First-principles data

compound; case; theory; remark; C_Q(⁴⁷Ti) [MHz]
rutile TiO2; O monovacancy paired with Mg on the Ti site, charge -1, spin 1/2, about C1 symmetry, nucleus: Ti with 6 O at 1.92 to 2.00 Å, 3.58 Å from the atom with the most spin, mean of 2 alike; r²SCAN on HSE06 geometries; not checked against measurements; -13.7